Simulation summary

Q: What does r2SCAN+D3(BJ) give for Cs2CaI3Cl in Immm (remark: doubtful)?
A: The harmonic mean of the directional hole effective masses is 1.541 m0.

Task: estimate the BEEF-vdW result for monoclinic HSbS2 in C2/m (remark: doubtful).
Answer: harmonic mean of the directional hole effective masses 1.166 m0

Q: What does LDA give for rhombohedral SrSnTe2 in R-3m?
A: The harmonic mean of the directional hole effective masses is 0.249 m0.

Task: estimate the LDA result for rhombohedral ZnSnBr6 in R-3.
Answer: harmonic mean of the directional hole effective masses 0.446 m0, shear modulus (VRH average) 17.93 GPa, E_VRH 46.04 GPa, c11 53.72 GPa and c12 20.36 GPa

Task: estimate the r²SCAN result for orthorhombic CsBeBr3 in Cmc2_1.
Answer: harmonic mean of the directional hole effective masses 1.738 m0 and highest phonon frequency at q = 0 for the cell used in the calculation 544.8 1/cm

Q: What does vdW-DF2 give for tetragonal SrWS4 in I4_1/a?
A: The harmonic mean of the directional hole effective masses is 1.609 m0.

Q: What does r²SCAN give for hexagonal Rb4Na2PAs in P-6m2?
A: The harmonic mean of the directional hole effective masses is 1.011 m0.

Q: What does r2SCAN+SOC give for rhombohedral Pb4HgSSe4 in R3m?
A: The harmonic mean of the directional hole effective masses is 0.244 m0.

Q: What does r²SCAN give for monoclinic Y2CuAgSe4 in Cm?
A: The harmonic mean of the directional hole effective masses is 0.521 m0, the highest phonon frequency at q = 0 for the cell used in the calculation is 216.6 1/cm and the ΔH_mix relative to YCuSe2 (C2/m) and YAgSe2 (C2/m) is 23.20 meV atom⁻¹.

Task: estimate the GGA-PBEsol result for Ca4ZnO5 in I4 (remark: doubtful).
Answer: harmonic mean of the directional hole effective masses 2.373 m0

Q: What does r²SCAN give for monoclinic CsInBr2 in C2/c?
A: The harmonic mean of the directional hole effective masses is 0.796 m0.

Q: What does r²SCAN give for trigonal SnPb2SSe2 in P-3m1 (remark: doubtful: the gap is so narrow that the bands may be inverted)?
A: The harmonic mean of the directional hole effective masses is 0.099 m0.

Q: What does LDA give for rhombohedral LiYOSe in R3m (remark: doubtful)?
A: The harmonic mean of the directional hole effective masses is 0.523 m0.

Task: estimate the GGA-PBEsol result for trigonal Cs2KBr3 in P-3m1.
Answer: harmonic mean of the directional hole effective masses 1.476 m0, shear modulus (VRH average) 6.23 GPa, E_VRH 16.15 GPa, c11 20.53 GPa and c12 7.57 GPa

Q: What does BEEF-vdW give for monoclinic BaAu2SnTe2Se2 in C2?
A: The harmonic mean of the directional hole effective masses is 0.852 m0.

Task: estimate the r²SCAN result for monoclinic MgHg2Se2Te in Cm (remark: doubtful).
Answer: harmonic mean of the directional hole effective masses 0.142 m0

Task: estimate the GLLB-SC result for monoclinic B3PAsSb in Cm.
Answer: harmonic mean of the directional hole effective masses 0.258 m0

Q: What does WC give for monoclinic Ba4RhAsCl2 in P2/m?
A: The harmonic mean of the directional hole effective masses is 0.940 m0.

Q: What does LDA give for hexagonal NaBeAs in P-6m2?
A: The harmonic mean of the directional hole effective masses is 0.493 m0, the shear modulus (VRH average) is 31.01 GPa, the E_VRH is 77.27 GPa, the c11 is 169.8 GPa and the c12 is 41.25 GPa.

Task: estimate the GGA-PBEsol result for tetragonal YInP2O8 in I-4m2.
Answer: harmonic mean of the directional hole effective masses 2.744 m0, shear modulus (VRH average) 61.91 GPa, E_VRH 162.6 GPa, highest phonon frequency at q = 0 for the cell used in the calculation 1042 1/cm, ΔH_mix relative to YPO4 (I41/amd) and InPO4 (I41/amd) 6.090 meV atom⁻¹ and Hill-averaged Poisson ratio 0.313

Task: estimate the r2SCAN-L result for triclinic phosphorus trichloride in P-1 (remark: doubtful).
Answer: harmonic mean of the directional hole effective masses 2.013 m0

Task: estimate the r²SCAN result for tetragonal Au2CuPS4 in I-4.
Answer: harmonic mean of the directional hole effective masses 0.712 m0

Q: What does GLLB-SC give for Tl2ZrBr6 in C2/m?
A: The harmonic mean of the directional hole effective masses is 1.788 m0.

Q: What does GGA-PBEsol give for monoclinic Ag2Al2S3Te in C2?
A: The harmonic mean of the directional hole effective masses is 0.427 m0, the shear modulus (VRH average) is 18.84 GPa, the E_VRH is 51.51 GPa, the Hill-averaged Poisson ratio is 0.367, the longitudinal sound speed in the polycrystalline material is 4.456 km/s and the polycrystalline shear wave velocity is 2.043 km/s.

Task: estimate the r²SCAN result for YSc2GaN4 in Pm.
Answer: harmonic mean of the directional hole effective masses 0.647 m0

Task: estimate the r²SCAN result for monoclinic Sn6S3Te2Se in Cm (remark: doubtful: the gap is so narrow that the bands may be inverted).
Answer: harmonic mean of the directional hole effective masses 0.100 m0

Task: estimate the GAM result for Ba3PtO4 in I4/mmm (remark: doubtful).
Answer: harmonic mean of the directional hole effective masses 3.030 m0

Task: estimate the GGA-PBEsol result for trigonal KLiBe2As2 in P-3m1.
Answer: harmonic mean of the directional hole effective masses 0.347 m0, shear modulus (VRH average) 31.58 GPa, E_VRH 74.98 GPa, c11 153.0 GPa and c12 30.37 GPa

Q: What does EV93 give for monoclinic Cd2SbAsS4Br2 in Cm?
A: The harmonic mean of the directional hole effective masses is 1.172 m0.

Q: What does HLE16 give for BaSe3 in Cmcm?
A: The harmonic mean of the directional hole effective masses is 1.159 m0.

Q: What does TASK give for K2Na2SnO4 in C2/m (remark: doubtful)?
A: The harmonic mean of the directional hole effective masses is 2.393 m0.

Task: estimate the TASK result for monoclinic ordered ZrS1.5Se0.5 in Pm.
Answer: harmonic mean of the directional hole effective masses 0.854 m0